Computed values

Na3Ni2RuO6 in Fddd by r2SCAN+U → shear modulus 78 GPa, Young's modulus 193 GPa